crystal & system & method & ¹⁴N Fermi contact hyperfine constant [MHz] & nitrogen-14 anisotropic hyperfine parameter (A∥ − a)/2 [MHz] & net unpaired spin inside the atomic Voronoi polyhedron [electrons] & N$_s$↑ − N$_s$↓ in the atom's PAW sphere [electrons] & l = 1 component of the spin population in the atom's PAW sphere [electrons] \\
\hline
wurtzite AlN & beryllium–vacancy defect pair (Be$_\text{Al}$–V$_\text{N}$), charge -1, spin 1/2, about Cs symmetry, nucleus: N with 4 Al at 1.86 to 1.94 Å, 4.78 Å from the atom with the most spin, mean of 2 alike & hybrid DFT (HSE06) & 25.4 & 1.94 & 0.050 & 0.009 & 0.024 \\